{"formula": "SrZnP", "sg": "C2/m", "case": "on the lattice of CaZnP", "xc": "hybrid DFT (HSE06)", "mean nearest-neighbor separation [Å]": 2.596, "mean bond length between the Sr site and its 9 nearest neighbours [Å]": 3.073}
{"formula": "CsAlSeS", "sg": "Ama2, orthorhombic", "case": "+1% strain applied along the [001] axis", "xc": "r2SCAN50", "computed minimum direct band gap [eV]": 6.415, "E(ε) − E(0) [meV atom⁻¹]": 0.126, "uniaxial tensile stress (negative in compression) [GPa]": 0.114}
{"formula": "InGaAlN3", "sg": "P3m1, trigonal", "case": "+1% strain applied along the [0001] axis", "xc": "DFT (PBEsol)", "E(ε) − E(0) [meV atom⁻¹]": 1.208, "uniaxial tensile stress (negative in compression) [GPa]": 3.200}
{"formula": "CoCu7", "sg": "Fmmm, orthorhombic", "xc": "BEEF-vdW", "ΔH_f [eV atom⁻¹]": 0.08}
{"formula": "Ga3Al2P3Sb2", "sg": "Imm2, orthorhombic", "case": "under biaxial strain of -2% in the (001) plane", "xc": "PET-OMat-S (machine-learned potential)", "E(ε) − E(0) [meV atom⁻¹]": 6.088, "mean in-plane stress (negative in compression) [GPa]": -2.102}
{"formula": "Ag4SnBi", "sg": "F-43m, cubic", "xc": "WC", "average DOS within approximately ±0.2 eV of the Fermi level [states/eV per atom]": 0.378}
{"formula": "ZrV2C2", "sg": "R-3m, rhombohedral", "xc": "SevenNet-0 (machine-learned potential)", "elastic stiffness constant C44 [GPa]": 101.3, "Poisson's ratio (Voigt–Reuss–Hill average)": 0.294, "longitudinal sound speed in the polycrystalline material [km s⁻¹]": 7.196, "transverse acoustic velocity v_T in polycrystalline form [km s⁻¹]": 3.885, "Debye characteristic temperature from elastic data [K]": 561.5}
{"formula": "NaAsSe2", "sg": "R-3m, rhombohedral", "xc": "PET-OMat-S (machine-learned potential)", "softest optical mode frequency at q = 0 (negative if unstable) [cm^-1]": 61.62}
{"formula": "K2AlGaS4", "sg": "C2, monoclinic", "xc": "DFT (LDA)", "average electron effective mass [m_0]": 0.32}
{"formula": "K2RbYI6", "sg": "R3, rhombohedral", "xc": "hybrid DFT (HSE06)", "computed minimum direct band gap [eV]": 4.726}
{"formula": "Sc6YN7", "sg": "I4/mmm, tetragonal", "xc": "r2SCAN+SOC", "mean atomic volume [Å³/atom]": 11.9}
{"formula": "TaV2Ru", "sg": "F-43m, cubic", "xc": "PET-OMat-S (machine-learned potential)", "longitudinal sound speed in the polycrystalline material [km s⁻¹]": 5.412, "transverse acoustic velocity v_T in polycrystalline form [km s⁻¹]": 2.671, "Debye characteristic temperature from elastic data [K]": 365.1}
{"formula": "Mg3Zn2Sn", "sg": "P4/mmm, tetragonal", "xc": "vdW-DF-cx", "remark": "doubtful: it includes the strain energy of another functional's geometry", "ΔH_f [eV atom⁻¹]": -0.10}
{"formula": "HfTi3Rh4As4", "sg": "P-43m", "xc": "DFT (PBEsol)", "longitudinal sound speed in the polycrystalline material [km s⁻¹]": 5.446, "transverse acoustic velocity v_T in polycrystalline form [km s⁻¹]": 2.669, "Debye characteristic temperature from elastic data [K]": 347.9}
{"formula": "Cd6SeTe5", "sg": "R3", "xc": "DFT (LDA)", "mean atomic volume [Å³/atom]": 32.5}
{"formula": "CaTlSbBr2F4", "sg": "C2", "xc": "DFT (PBEsol)", "remark": "without LO-TO splitting", "highest Γ-point phonon frequency [cm^-1]": 388}
{"formula": "Hf2CoZnGe2", "sg": "P3m1, trigonal", "xc": "MACE-MPA-0 (machine-learned potential)", "mean atomic volume [Å³/atom]": 16.2}
{"formula": "cupric oxide (CuO)", "sg": "P42/mmc, tetragonal", "case": "same cell size and shape as PdO", "xc": "r2SCAN+rVV10", "average DOS within approximately ±0.2 eV of the Fermi level [states/eV per atom]": 0.580, "Fermi velocity averaged over the Fermi surface [10⁵ m/s]": 2.842}
{"formula": "Al3Au4Sn", "sg": "Im-3m, cubic", "xc": "DFT (PBEsol)", "mean atomic volume [Å³/atom]": 17.7}
{"formula": "K2HfTeO6", "sg": "Fm-3m, cubic", "case": "+1.2% strain applied along the [001] axis", "xc": "r2SCAN+D3(BJ)", "static dielectric constant κ": 16.1}
{"formula": "SrThBr6", "sg": "R-3, rhombohedral", "case": "under biaxial strain of -2% in the (0001) plane", "xc": "DFT (r2SCAN)", "ε_⊥ (normal to the (0001) plane) [%]": 1.931}
{"formula": "Pb2AlNbO6", "sg": "Fm-3m, cubic", "case": "same cell size and shape as Ba2AlNbO6", "xc": "N12-SX", "computed minimum direct band gap [eV]": 3.969}
{"formula": "BiGaF6", "sg": "R-3, rhombohedral", "xc": "DFT (LDA)", "computed E_g [eV]": 4.62}
{"formula": "GaAl2BAs4", "sg": "Pmm2, orthorhombic", "xc": "PET-OMat-S (machine-learned potential)", "incompressibility [GPa]": 74}
{"formula": "BaSr2CaS4", "sg": "P2/m, monoclinic", "xc": "r2SCAN+D3(BJ)-ATM", "remark": "doubtful", "average electron effective mass [m_0]": 0.43}
{"formula": "ordered TlCl0.4Br0.6", "sg": "C2/m, monoclinic", "xc": "optB88-vdW", "remark": "doubtful", "hole effective mass m_h* harmonically averaged over directions [m_0]": 0.455}
{"formula": "KCsO", "sg": "P4/nmm, tetragonal", "xc": "SevenNet-l3i5 (machine-learned potential)", "remark": "without LO-TO splitting", "highest Γ-point phonon frequency [cm^-1]": 325}
{"formula": "Ta3W5", "sg": "Cmmm, orthorhombic", "xc": "PET-OMat-S (machine-learned potential)", "mean atomic volume [Å³/atom]": 16.8}
{"formula": "SrNi2As2", "sg": "I4/mmm, tetragonal", "case": "under biaxial strain of +1.5% in the (100) plane", "xc": "hybrid DFT (HSE06)", "mean atomic volume [Å³/atom]": 17.9}
{"formula": "MgHfBi", "sg": "P4/nmm, tetragonal", "xc": "PET-OMat-S (machine-learned potential)", "remark": "without LO-TO splitting", "highest Γ-point phonon frequency [cm^-1]": 229}
{"formula": "FrRb2Ag3Bi2", "sg": "R-3m, rhombohedral", "xc": "DFT (PBEsol)", "computed minimum direct band gap [eV]": 1.153}
{"formula": "In2AlGaAs2Sb2", "sg": "Pm, monoclinic", "case": "under biaxial strain of +3% in the (001) plane", "xc": "optB88-vdW", "mean atomic volume [Å³/atom]": 31.3}